Relaxed structures from a DFT study of Ni(CO)4 adsorbed on Ni-terminated δ-Ni2Si(100) (axes b < a < c) precovered with 3.8 CO per nm²

They can include metastable forms and reference structures, such as a clean host or a free molecule. Learned potentials proposed many of the starting structures, and made any amorphous part.

A slab (C8Ni49O8Si24), relaxed in rev-vdW-DF2 with the first 32 atoms held:
89
Lattice="10.2355 0 0 -0.551 10.2207 0 0 0 25" pbc="T T F"
Ni 0.311 1.679 6
Ni 7.85 4.234 6
Ni 5.154 6.789 6
Ni 2.457 9.344 6
Ni 4.737 0.949 6.646
Ni 2.041 3.504 6.646
Ni 9.58 6.059 6.646
Ni 6.883 8.614 6.646
Si 9.008 0.055 6.872
Si 6.311 2.61 6.872
Si 3.615 5.165 6.872
Si 0.918 7.72 6.872
Si 2.542 1.332 7.232
Si -0.155 3.887 7.232
Si 7.384 6.443 7.232
Si 4.687 8.998 7.232
Ni 8.507 2.226 7.459
Ni 5.81 4.782 7.459
Ni 3.114 7.337 7.459
Ni 0.417 9.892 7.459
Ni 6.777 0.401 8.104
Ni 4.081 2.956 8.104
Ni 1.384 5.511 8.104
Ni 8.923 8.067 8.104
Ni 0.762 2.154 8.508
Ni 8.3 4.709 8.508
Ni 5.604 7.264 8.508
Ni 2.907 9.819 8.508
Ni 9.268 0.329 9.154
Ni 6.571 2.884 9.154
Ni 3.874 5.439 9.154
Ni 1.178 7.994 9.154
Si 4.998 1.222 9.297
Si 2.303 3.782 9.292
Si 9.843 6.344 9.305
Si 7.15 8.893 9.311
Si 3.344 7.593 9.742
Si 0.66 10.136 9.727
Si 8.746 2.454 9.806
Si 6.035 5.021 9.793
Ni 2.767 1.573 9.887
Ni 0.092 4.158 9.893
Ni 7.63 6.705 9.892
Ni 4.921 9.241 9.89
Ni 7.161 0.822 10.566
Ni 4.48 3.359 10.55
Ni 1.861 6.023 10.667
Ni 9.403 8.599 10.664
Ni 7.888 4.259 11.05
Ni 0.33 1.558 11.123
Ni 5.103 6.814 11.057
Ni 2.379 9.272 11.097
Ni 4.669 0.888 11.496
Ni 1.982 3.458 11.488
Ni 9.553 6.05 11.515
Ni 6.857 8.582 11.516
Si 3.53 5.079 12.126
Si 2.506 1.294 12.177
Ni 8.451 2.169 12.241
Si 6.213 2.509 12.168
Si 10.025 3.825 12.172
Ni 5.772 4.734 12.212
Si 7.336 6.404 12.182
Si 0.835 7.642 12.202
Si 4.638 8.957 12.172
Si 8.415 10.177 12.264
Ni 3.099 7.302 12.62
Ni 0.47 9.854 12.733
Ni 6.701 0.332 12.94
Ni 4.018 2.916 12.926
Ni 1.283 5.401 12.99
Ni 8.825 7.974 13.018
C 3.419 7.385 14.364
C 1.208 10.007 14.461
C 6.392 0.229 14.679
C 3.971 2.912 14.696
C 1.096 5.079 14.722
C 8.243 7.865 14.755
Ni -0.497 9.239 15.002
O 2.73 0.071 15.053
O 3.638 7.4 15.492
O 7.495 7.422 15.533
C 9.473 0.519 15.62
O 6.144 0.155 15.799
O 3.951 2.943 15.844
O 0.96 4.828 15.836
O 9.13 1.51 16.085
C 0.253 8.267 16.326
O 0.699 7.729 17.232

A slab (C8Ni49O8Si24), relaxed in rev-vdW-DF2 with the first 32 atoms held:
89
Lattice="10.2355 0 0 -0.551 10.2207 0 0 0 25" pbc="T T F"
Ni 0.311 1.679 6
Ni 7.85 4.234 6
Ni 5.154 6.789 6
Ni 2.457 9.344 6
Ni 4.737 0.949 6.646
Ni 2.041 3.504 6.646
Ni 9.58 6.059 6.646
Ni 6.883 8.614 6.646
Si 9.008 0.055 6.872
Si 6.311 2.61 6.872
Si 3.615 5.165 6.872
Si 0.918 7.72 6.872
Si 2.542 1.332 7.232
Si -0.155 3.887 7.232
Si 7.384 6.443 7.232
Si 4.687 8.998 7.232
Ni 8.507 2.226 7.459
Ni 5.81 4.782 7.459
Ni 3.114 7.337 7.459
Ni 0.417 9.892 7.459
Ni 6.777 0.401 8.104
Ni 4.081 2.956 8.104
Ni 1.384 5.511 8.104
Ni 8.923 8.067 8.104
Ni 0.762 2.154 8.508
Ni 8.3 4.709 8.508
Ni 5.604 7.264 8.508
Ni 2.907 9.819 8.508
Ni 9.268 0.329 9.154
Ni 6.571 2.884 9.154
Ni 3.874 5.439 9.154
Ni 1.178 7.994 9.154
Si 4.998 1.222 9.297
Si 2.303 3.782 9.292
Si 9.843 6.344 9.304
Si 7.15 8.893 9.311
Si 3.344 7.593 9.742
Si 0.66 10.136 9.727
Si 8.746 2.453 9.806
Si 6.035 5.021 9.793
Ni 2.767 1.572 9.887
Ni 0.092 4.157 9.892
Ni 7.63 6.704 9.892
Ni 4.921 9.241 9.89
Ni 7.161 0.821 10.567
Ni 4.481 3.358 10.55
Ni 1.861 6.022 10.667
Ni 9.403 8.599 10.665
Ni 0.33 1.556 11.124
Ni 7.887 4.258 11.05
Ni 5.103 6.813 11.057
Ni 2.378 9.271 11.097
Ni 4.669 0.887 11.497
Ni 1.982 3.457 11.488
Ni 9.553 6.048 11.514
Ni 6.857 8.58 11.516
Si 3.53 5.078 12.126
Si 2.506 1.293 12.177
Ni 8.451 2.167 12.242
Si 6.213 2.507 12.17
Si 10.025 3.823 12.171
Ni 5.772 4.732 12.211
Si 7.336 6.402 12.181
Si 0.835 7.641 12.202
Si 4.638 8.956 12.171
Si 8.414 10.175 12.268
Ni 3.098 7.301 12.62
Ni 0.47 9.853 12.735
Ni 6.7 0.329 12.941
Ni 4.018 2.915 12.926
Ni 1.282 5.398 12.989
Ni 8.826 7.97 13.018
C 3.418 7.379 14.364
C 1.208 10.009 14.462
C 6.392 0.206 14.679
C 3.976 2.91 14.696
C 1.089 5.066 14.719
C 8.261 7.839 14.758
Ni -0.492 9.229 15.004
O 2.728 0.078 15.054
O 3.637 7.391 15.492
O 7.527 7.38 15.541
C 9.469 0.5 15.632
O 6.144 0.112 15.797
O 3.961 2.941 15.844
O 0.946 4.807 15.83
O 9.12 1.485 16.105
C 0.271 8.256 16.319
O 0.727 7.717 17.221

A slab (C8Ni49O8Si24), relaxed in rev-vdW-DF2 with the first 32 atoms held:
89
Lattice="10.2355 0 0 -0.551 10.2207 0 0 0 25" pbc="T T F"
Ni 0.311 1.679 6
Ni 7.85 4.234 6
Ni 5.154 6.789 6
Ni 2.457 9.344 6
Ni 4.737 0.949 6.646
Ni 2.041 3.504 6.646
Ni 9.58 6.059 6.646
Ni 6.883 8.614 6.646
Si 9.008 0.055 6.872
Si 6.311 2.61 6.872
Si 3.615 5.165 6.872
Si 0.918 7.72 6.872
Si 2.542 1.332 7.232
Si -0.155 3.887 7.232
Si 7.384 6.443 7.232
Si 4.687 8.998 7.232
Ni 8.507 2.226 7.459
Ni 5.81 4.782 7.459
Ni 3.114 7.337 7.459
Ni 0.417 9.892 7.459
Ni 6.777 0.401 8.104
Ni 4.081 2.956 8.104
Ni 1.384 5.511 8.104
Ni 8.923 8.067 8.104
Ni 0.762 2.154 8.508
Ni 8.3 4.709 8.508
Ni 5.604 7.264 8.508
Ni 2.907 9.819 8.508
Ni 9.268 0.329 9.154
Ni 6.571 2.884 9.154
Ni 3.874 5.439 9.154
Ni 1.178 7.994 9.154
Si 5.002 1.224 9.294
Si 2.299 3.785 9.3
Si 9.84 6.338 9.315
Si 7.148 8.892 9.313
Si 6.058 5.042 9.728
Si 0.668 10.154 9.717
Si 8.732 2.449 9.808
Si 3.334 7.566 9.799
Ni 2.797 1.607 9.891
Ni 0.061 4.125 9.903
Ni 7.637 6.713 9.905
Ni 4.914 9.232 9.896
Ni 7.169 0.809 10.563
Ni 1.769 5.922 10.562
Ni 4.567 3.476 10.659
Ni 9.413 8.597 10.654
Ni 0.344 1.57 11.111
Ni 7.798 4.257 11.056
Ni 5.195 6.734 11.068
Ni 2.397 9.373 11.061
Ni 4.699 0.91 11.493
Ni 1.984 3.467 11.501
Ni 9.536 6.027 11.531
Ni 6.853 8.594 11.523
Si 6.235 2.537 12.137
Si 2.504 1.296 12.166
Ni 8.472 2.183 12.217
Si -0.202 3.854 12.215
Si 3.537 5.08 12.158
Si 7.349 6.412 12.191
Ni 3.083 7.298 12.202
Si 0.838 7.642 12.156
Si 4.654 8.964 12.203
Si 8.426 10.188 12.239
Ni 5.797 4.766 12.631
Ni 0.486 9.845 12.707
Ni 6.719 0.366 12.944
Ni 3.988 2.865 12.976
Ni 1.339 5.468 12.952
Ni 8.832 7.992 13.017
C 6.058 4.823 14.387
C 1.326 9.79 14.403
C 6.452 0.32 14.694
C 3.735 2.697 14.722
C 1.32 5.336 14.716
C 8.241 7.957 14.747
O 2.372 9.878 14.924
Ni -0.46 9.31 14.985
C 9.582 0.678 15.47
O 6.224 4.796 15.523
O 7.472 7.588 15.544
O 6.244 0.302 15.824
O 9.304 1.721 15.861
O 3.552 2.609 15.852
O 1.314 5.229 15.861
C 0.155 8.418 16.423
O 0.53 7.933 17.39

A slab (C8Ni49O8Si24), relaxed in rev-vdW-DF2 with the first 32 atoms held:
89
Lattice="10.2355 0 0 -0.551 10.2207 0 0 0 25" pbc="T T F"
Ni 0.311 1.679 6
Ni 7.85 4.234 6
Ni 5.154 6.789 6
Ni 2.457 9.344 6
Ni 4.737 0.949 6.646
Ni 2.041 3.504 6.646
Ni 9.58 6.059 6.646
Ni 6.883 8.614 6.646
Si 9.008 0.055 6.872
Si 6.311 2.61 6.872
Si 3.615 5.165 6.872
Si 0.918 7.72 6.872
Si 2.542 1.332 7.232
Si -0.155 3.887 7.232
Si 7.384 6.443 7.232
Si 4.687 8.998 7.232
Ni 8.507 2.226 7.459
Ni 5.81 4.782 7.459
Ni 3.114 7.337 7.459
Ni 0.417 9.892 7.459
Ni 6.777 0.401 8.104
Ni 4.081 2.956 8.104
Ni 1.384 5.511 8.104
Ni 8.923 8.067 8.104
Ni 0.762 2.154 8.508
Ni 8.3 4.709 8.508
Ni 5.604 7.264 8.508
Ni 2.907 9.819 8.508
Ni 9.268 0.329 9.154
Ni 6.571 2.884 9.154
Ni 3.874 5.439 9.154
Ni 1.178 7.994 9.154
Si 5.002 1.224 9.294
Si 2.299 3.785 9.301
Si 9.84 6.338 9.315
Si 7.148 8.892 9.313
Si 6.058 5.043 9.727
Si 0.668 10.155 9.717
Si 8.732 2.449 9.807
Si 3.334 7.566 9.799
Ni 2.797 1.608 9.892
Ni 0.06 4.126 9.904
Ni 7.637 6.713 9.905
Ni 4.914 9.232 9.896
Ni 7.169 0.809 10.562
Ni 1.77 5.923 10.562
Ni 4.567 3.477 10.659
Ni 9.413 8.597 10.654
Ni 0.344 1.571 11.11
Ni 7.798 4.258 11.055
Ni 5.196 6.734 11.068
Ni 2.398 9.373 11.061
Ni 4.699 0.911 11.493
Ni 1.983 3.468 11.502
Ni 9.536 6.029 11.532
Ni 6.853 8.595 11.523
Si 6.235 2.538 12.137
Si 2.504 1.297 12.166
Ni 8.472 2.184 12.216
Si -0.202 3.856 12.216
Si 3.537 5.081 12.158
Si 7.349 6.413 12.192
Ni 3.084 7.299 12.202
Si 0.839 7.643 12.153
Si 4.654 8.965 12.203
Si 8.426 10.19 12.238
Ni 5.797 4.766 12.632
Ni 0.486 9.846 12.706
Ni 6.718 0.367 12.943
Ni 3.987 2.866 12.976
Ni 1.34 5.47 12.953
Ni 8.832 7.994 13.018
C 6.059 4.823 14.387
C 1.322 9.79 14.402
C 6.449 0.327 14.693
C 3.725 2.702 14.721
C 1.32 5.36 14.718
C 8.238 7.965 14.747
O 2.366 9.872 14.927
Ni -0.471 9.326 14.983
C 9.575 0.702 15.45
O 6.225 4.796 15.524
O 7.468 7.596 15.543
O 6.238 0.315 15.823
O 9.3 1.749 15.831
O 3.531 2.617 15.851
O 1.313 5.276 15.865
C 0.134 8.451 16.435
O 0.498 7.977 17.412

A slab (C8Ni49O8Si24), relaxed in rev-vdW-DF2 with the first 32 atoms held:
89
Lattice="10.2355 0 0 -0.551 10.2207 0 0 0 25" pbc="T T F"
Ni 0.311 1.679 6
Ni 7.85 4.234 6
Ni 5.154 6.789 6
Ni 2.457 9.344 6
Ni 4.737 0.949 6.646
Ni 2.041 3.504 6.646
Ni 9.58 6.059 6.646
Ni 6.883 8.614 6.646
Si 9.008 0.055 6.872
Si 6.311 2.61 6.872
Si 3.615 5.165 6.872
Si 0.918 7.72 6.872
Si 2.542 1.332 7.232
Si -0.155 3.887 7.232
Si 7.384 6.443 7.232
Si 4.687 8.998 7.232
Ni 8.507 2.226 7.459
Ni 5.81 4.782 7.459
Ni 3.114 7.337 7.459
Ni 0.417 9.892 7.459
Ni 6.777 0.401 8.104
Ni 4.081 2.956 8.104
Ni 1.384 5.511 8.104
Ni 8.923 8.067 8.104
Ni 0.762 2.154 8.508
Ni 8.3 4.709 8.508
Ni 5.604 7.264 8.508
Ni 2.907 9.819 8.508
Ni 9.268 0.329 9.154
Ni 6.571 2.884 9.154
Ni 3.874 5.439 9.154
Ni 1.178 7.994 9.154
Si 4.995 1.222 9.301
Si 2.297 3.776 9.301
Si 9.837 6.331 9.303
Si 7.141 8.886 9.299
Si 8.729 2.46 9.792
Si 6.032 5.016 9.791
Si 3.334 7.57 9.793
Si 0.639 10.125 9.792
Ni 2.774 1.578 9.901
Ni 0.077 4.132 9.905
Ni 7.616 6.687 9.903
Ni 4.92 9.245 9.896
Ni 7.183 0.83 10.572
Ni 4.487 3.386 10.572
Ni 1.788 5.941 10.573
Ni 9.329 8.494 10.573
Ni 0.349 1.716 11.054
Ni 7.887 4.273 11.053
Ni 5.19 6.83 11.053
Ni 2.497 9.384 11.053
Ni 4.723 0.937 11.517
Ni 2.025 3.489 11.517
Ni 9.564 6.043 11.52
Ni 6.87 8.601 11.514
Si 2.534 1.324 12.212
Ni 8.49 2.209 12.246
Si 6.252 2.549 12.169
Si -0.164 3.875 12.218
Ni 5.793 4.766 12.246
Si 3.554 5.103 12.162
Si 7.373 6.433 12.214
Ni 3.097 7.321 12.247
Si 0.857 7.655 12.174
Si 4.682 8.991 12.201
Ni 0.403 9.872 12.244
Si 8.399 10.214 12.169
Ni 6.752 0.376 12.963
Ni 4.055 2.933 12.963
Ni 1.359 5.484 12.965
Ni 8.894 8.041 12.963
C 6.701 0.348 14.729
C 4.02 2.956 14.728
C 1.333 5.479 14.732
C 8.819 8.03 14.727
O 3.881 7.921 15.342
O 0.854 1.186 15.413
O 6.662 0.338 15.879
O 3.999 2.992 15.878
O 1.327 5.501 15.882
O 8.766 8.041 15.877
C 3.167 8.593 15.943
C 1.548 0.476 15.992
Ni 2.081 9.617 16.953
C 3.666 0.437 18.024
C 1.065 8.518 17.984
O 0.435 7.82 18.637
O 4.32 1.089 18.701

A slab (C8Ni49O8Si24), relaxed in rev-vdW-DF2 with the first 32 atoms held:
89
Lattice="10.2355 0 0 -0.551 10.2207 0 0 0 30" pbc="T T F"
Ni 0.311 1.679 6
Ni 7.85 4.234 6
Ni 5.154 6.789 6
Ni 2.457 9.344 6
Ni 4.737 0.949 6.646
Ni 2.041 3.504 6.646
Ni 9.58 6.059 6.646
Ni 6.883 8.614 6.646
Si 9.008 0.055 6.872
Si 6.311 2.61 6.872
Si 3.615 5.165 6.872
Si 0.918 7.72 6.872
Si 2.542 1.332 7.232
Si -0.155 3.887 7.232
Si 7.384 6.443 7.232
Si 4.687 8.998 7.232
Ni 8.507 2.226 7.459
Ni 5.81 4.782 7.459
Ni 3.114 7.337 7.459
Ni 0.417 9.892 7.459
Ni 6.777 0.401 8.104
Ni 4.081 2.956 8.104
Ni 1.384 5.511 8.104
Ni 8.923 8.067 8.104
Ni 0.762 2.154 8.508
Ni 8.3 4.709 8.508
Ni 5.604 7.264 8.508
Ni 2.907 9.819 8.508
Ni 9.268 0.329 9.154
Ni 6.571 2.884 9.154
Ni 3.874 5.439 9.154
Ni 1.178 7.994 9.154
Si 4.995 1.221 9.302
Si 2.298 3.776 9.303
Si 9.837 6.331 9.302
Si 7.14 8.886 9.302
Si 8.728 2.46 9.792
Si 6.031 5.015 9.792
Si 3.335 7.57 9.791
Si 0.638 10.126 9.792
Ni 2.773 1.577 9.904
Ni 0.077 4.132 9.905
Ni 7.616 6.687 9.903
Ni 4.919 9.242 9.904
Ni 7.182 0.828 10.572
Ni 4.485 3.385 10.573
Ni 1.79 5.939 10.573
Ni 9.328 8.494 10.572
Ni 0.348 1.717 11.053
Ni 7.887 4.273 11.053
Ni 5.191 6.829 11.053
Ni 2.494 9.383 11.053
Ni 4.721 0.934 11.518
Ni 2.024 3.49 11.52
Ni 9.566 6.042 11.517
Ni 6.869 8.599 11.517
Si 2.53 1.323 12.216
Ni 8.49 2.209 12.243
Si 6.25 2.546 12.171
Si -0.165 3.877 12.219
Ni 5.792 4.764 12.244
Si 3.553 5.102 12.176
Si 7.374 6.43 12.215
Ni 3.097 7.319 12.244
Si 0.859 7.656 12.17
Si 4.678 8.988 12.216
Ni 0.4 9.874 12.245
Si 8.396 10.211 12.172
Ni 6.751 0.374 12.962
Ni 4.053 2.93 12.964
Ni 1.357 5.486 12.966
Ni 8.897 8.037 12.962
C 6.718 0.341 14.731
C 4.027 2.891 14.732
C 1.324 5.494 14.734
C 8.85 7.99 14.727
O 6.701 0.326 15.88
O 4.019 2.872 15.882
O 1.311 5.52 15.883
O 8.821 7.962 15.877
O 8.77 4.841 17.549
C 9.077 5.552 18.396
O 0.337 9.166 18.475
C -0.045 8.202 18.964
Ni 9.57 6.679 19.723
C 0.644 5.938 20.729
C 8.136 7.041 20.767
O 1.479 5.466 21.358
O 7.223 7.277 21.42

A slab (C8Ni49O8Si24), relaxed in rev-vdW-DF2 with the first 32 atoms held:
89
Lattice="10.2355 0 0 -0.551 10.2207 0 0 0 30" pbc="T T F"
Ni 0.311 1.679 6
Ni 7.85 4.234 6
Ni 5.154 6.789 6
Ni 2.457 9.344 6
Ni 4.737 0.949 6.646
Ni 2.041 3.504 6.646
Ni 9.58 6.059 6.646
Ni 6.883 8.614 6.646
Si 9.008 0.055 6.872
Si 6.311 2.61 6.872
Si 3.615 5.165 6.872
Si 0.918 7.72 6.872
Si 2.542 1.332 7.232
Si -0.155 3.887 7.232
Si 7.384 6.443 7.232
Si 4.687 8.998 7.232
Ni 8.507 2.226 7.459
Ni 5.81 4.782 7.459
Ni 3.114 7.337 7.459
Ni 0.417 9.892 7.459
Ni 6.777 0.401 8.104
Ni 4.081 2.956 8.104
Ni 1.384 5.511 8.104
Ni 8.923 8.067 8.104
Ni 0.762 2.154 8.508
Ni 8.3 4.709 8.508
Ni 5.604 7.264 8.508
Ni 2.907 9.819 8.508
Ni 9.268 0.329 9.154
Ni 6.571 2.884 9.154
Ni 3.874 5.439 9.154
Ni 1.178 7.994 9.154
Si 4.995 1.221 9.301
Si 2.298 3.776 9.303
Si 9.837 6.331 9.303
Si 7.141 8.886 9.302
Si 8.728 2.46 9.792
Si 6.032 5.015 9.792
Si 3.335 7.57 9.791
Si 0.638 10.126 9.792
Ni 2.773 1.577 9.903
Ni 0.077 4.132 9.904
Ni 7.616 6.687 9.903
Ni 4.92 9.243 9.901
Ni 7.183 0.829 10.573
Ni 4.486 3.385 10.572
Ni 1.79 5.94 10.572
Ni 9.328 8.496 10.573
Ni 0.347 1.718 11.053
Ni 7.887 4.273 11.053
Ni 5.191 6.828 11.053
Ni 2.492 9.382 11.053
Ni 4.72 0.934 11.514
Ni 2.025 3.489 11.518
Ni 9.564 6.045 11.518
Ni 6.869 8.598 11.517
Si 2.531 1.323 12.214
Ni 8.489 2.209 12.246
Si 6.25 2.545 12.172
Si -0.165 3.879 12.217
Ni 5.793 4.764 12.245
Si 3.554 5.101 12.172
Si 7.375 6.432 12.216
Ni 3.098 7.319 12.246
Si 0.858 7.658 12.166
Si 4.677 8.987 12.211
Ni 0.399 9.875 12.247
Si 8.395 10.212 12.176
Ni 6.746 0.373 12.96
Ni 4.055 2.929 12.963
Ni 1.359 5.488 12.964
Ni 8.898 8.041 12.966
C 6.66 0.329 14.728
C 4.028 2.893 14.732
C 1.349 5.492 14.733
C 8.872 8.032 14.733
O 6.58 0.299 15.874
O 4.019 2.876 15.881
O 1.35 5.524 15.882
O 8.866 8.039 15.884
O 2.937 10.048 17.859
O 9.062 0.798 18.257
C 2 9.807 18.475
C 9.913 0.171 18.702
O -0.122 6.539 18.957
C 0.112 7.648 19.13
Ni 0.485 9.404 19.384
C 0.673 9.758 21.15
O 0.77 9.978 22.271

A slab (C4Ni48O4Si24), relaxed in rev-vdW-DF2 with the first 32 atoms held:
80
Lattice="10.2355 0 0 -0.551 10.2207 0 0 0 25" pbc="T T F"
Ni 0.311 1.679 6
Ni 7.85 4.234 6
Ni 5.154 6.789 6
Ni 2.457 9.344 6
Ni 4.737 0.949 6.646
Ni 2.041 3.504 6.646
Ni 9.58 6.059 6.646
Ni 6.883 8.614 6.646
Si 9.008 0.055 6.872
Si 6.311 2.61 6.872
Si 3.615 5.165 6.872
Si 0.918 7.72 6.872
Si 2.542 1.332 7.232
Si -0.155 3.887 7.232
Si 7.384 6.443 7.232
Si 4.687 8.998 7.232
Ni 8.507 2.226 7.459
Ni 5.81 4.782 7.459
Ni 3.114 7.337 7.459
Ni 0.417 9.892 7.459
Ni 6.777 0.401 8.104
Ni 4.081 2.956 8.104
Ni 1.384 5.511 8.104
Ni 8.923 8.067 8.104
Ni 0.762 2.154 8.508
Ni 8.3 4.709 8.508
Ni 5.604 7.264 8.508
Ni 2.907 9.819 8.508
Ni 9.268 0.329 9.154
Ni 6.571 2.884 9.154
Ni 3.874 5.439 9.154
Ni 1.178 7.994 9.154
Si 4.999 1.221 9.31
Si 2.303 3.779 9.297
Si 9.836 6.341 9.314
Si 7.146 8.885 9.325
Si 3.354 7.591 9.724
Si 8.736 2.467 9.793
Si 6.027 5.015 9.797
Si 0.646 10.125 9.793
Ni 2.77 1.571 9.901
Ni 0.101 4.161 9.897
Ni 7.608 6.682 9.916
Ni 4.925 9.244 9.905
Ni 9.325 8.513 10.528
Ni 7.191 0.816 10.578
Ni 4.486 3.362 10.568
Ni 1.873 6.058 10.691
Ni 7.89 4.273 11.048
Ni 0.347 1.72 11.054
Ni 5.094 6.812 11.059
Ni 2.486 9.273 11.077
Ni 4.69 0.909 11.52
Ni 2.024 3.495 11.506
Ni 9.57 6.041 11.53
Ni 6.844 8.565 11.545
Si 2.517 1.31 12.211
Ni 8.476 2.195 12.238
Si 6.234 2.522 12.175
Si -0.181 3.857 12.188
Ni 5.786 4.744 12.221
Si 3.548 5.104 12.161
Si 7.361 6.413 12.241
Si 0.863 7.652 12.22
Si 4.665 8.976 12.201
Ni 0.38 9.864 12.226
Si 8.378 10.191 12.216
Ni 3.128 7.327 12.664
Ni 8.888 8.014 12.869
Ni 6.729 0.358 12.968
Ni 4.036 2.928 12.96
Ni 1.305 5.426 13.02
C 3.404 7.506 14.404
C 6.619 0.334 14.733
C 3.975 2.887 14.727
C 1.142 5.198 14.769
O 3.59 7.602 15.535
O 6.54 0.323 15.88
O 3.933 2.869 15.876
O 1.031 5.041 15.903
